Computed values

compound; symmetry; functional; remark; Pugh ratio (K/G); vl [km/s]; S-wave velocity VS [km/s]; average speed of sound [km/s]; Debye temperature [K]; minimum lattice thermal conductivity [W/(m·K)]
CaYPdZn; Amm2; r2SCAN meta-GGA; metallic, and in good metals electrons carry most of the heat; 2.91; 3.98; 1.93; 2.17; 225; 0.53
Sn4Se5S; C2/m; r2SCAN+rVV10; metallic, and in good metals electrons carry most of the heat; 1.92; 3.27; 1.81; 2.02; 201; 0.43